DFT results

DFT (r2SCAN) run on ScMn6As4 in No. 187 finished: ρλ figure of merit along the worst transport axis = 38.7 ×10⁻¹⁶ Ω m², current spin polarization = 8 %
DFT (r2SCAN) run on Ba2Al3Si in No. 25 finished: ρλ figure of merit along the worst transport axis = 40.4 ×10⁻¹⁶ Ω m²
DFT (r2SCAN) run on Ta2CuZn3 in No. 194 finished: ρλ figure of merit along the worst transport axis = 14.2 ×10⁻¹⁶ Ω m², current spin polarization = -4 %
DFT (r2SCAN) run on V5NiRu6 in No. 71 finished: ρλ figure of merit along the worst transport axis = 18.2 ×10⁻¹⁶ Ω m², current spin polarization = 33 %
DFT (r2SCAN) run on La2Ru2In in No. 71 finished: ρλ figure of merit along the worst transport axis = 18.9 ×10⁻¹⁶ Ω m²
DFT (r2SCAN) run on Sc3Ni8Ag in No. 160 finished: ρλ figure of merit along the worst transport axis = 13.4 ×10⁻¹⁶ Ω m², current spin polarization = -5 %
DFT (r2SCAN) run on Ti4Cr2Ge3C3 in No. 15 finished: ρλ figure of merit along the worst transport axis = 34.5 ×10⁻¹⁶ Ω m²
DFT (r2SCAN) run on platinum diantimonide in No. 58 finished: ρλ figure of merit along the worst transport axis = 56.5 ×10⁻¹⁶ Ω m²
DFT (r2SCAN) run on Hf2Pt3 in No. 139 finished: ρλ figure of merit along the worst transport axis = 18.7 ×10⁻¹⁶ Ω m²
DFT (r2SCAN) run on IrPdGa2 in No. 123 finished: ρλ figure of merit along the worst transport axis = 14.0 ×10⁻¹⁶ Ω m²
r2SCAN+rVV10 run on BaLaRh2Sb2 in No. 164 finished: ρλ figure of merit along the worst transport axis = 243 ×10⁻¹⁶ Ω m²
r2SCAN+rVV10 run on RbCH4 in No. 62 finished: ρλ figure of merit along the worst transport axis = 452 ×10⁻¹⁶ Ω m²
DFT (r2SCAN) run on Li3InU3Se8 in No. 166 finished: ρλ figure of merit along the worst transport axis = 718 ×10⁻¹⁶ Ω m², current spin polarization = 90 %
DFT (r2SCAN) run on Ni2Ga2Si in No. 164 finished: ρλ figure of merit along the worst transport axis = 19.2 ×10⁻¹⁶ Ω m²
DFT (r2SCAN) run on Sc5Tl6 in No. 71 finished: ρλ figure of merit along the worst transport axis = 36.8 ×10⁻¹⁶ Ω m²
DFT (r2SCAN) run on Y3Ni4Ga4 in No. 71 finished: ρλ figure of merit along the worst transport axis = 20.4 ×10⁻¹⁶ Ω m²
r2SCAN+U run on In2CrF4 in No. 139 finished: ρλ figure of merit along the worst transport axis = 58.1 ×10⁻¹⁶ Ω m², current spin polarization = 46 %
DFT (r2SCAN) run on Rh2Al in No. 63 finished: ρλ figure of merit along the worst transport axis = 16.8 ×10⁻¹⁶ Ω m²
DFT (r2SCAN) run on SrSn in No. 63 finished: ρλ figure of merit along the worst transport axis = 73.6 ×10⁻¹⁶ Ω m²
DFT (r2SCAN) run on Nb4FeGe3 in No. 140 finished: ρλ figure of merit along the worst transport axis = 27.8 ×10⁻¹⁶ Ω m², current spin polarization = -2 %
DFT (r2SCAN) run on ZrFe3Co3Ga6 in No. 2 finished: ρλ figure of merit along the worst transport axis = 30.6 ×10⁻¹⁶ Ω m²
DFT (r2SCAN) run on Y3Pd4Si4 in Immm finished: ρλ figure of merit along the worst transport axis = 20.8 ×10⁻¹⁶ Ω m²
DFT (r2SCAN) run on Hf2Ga3 in No. 83 finished: ρλ figure of merit along the worst transport axis = 19.0 ×10⁻¹⁶ Ω m²
DFT (r2SCAN) run on Mn6Co5Ge in No. 65 finished: ρλ figure of merit along the worst transport axis = 20.6 ×10⁻¹⁶ Ω m², current spin polarization = 75 %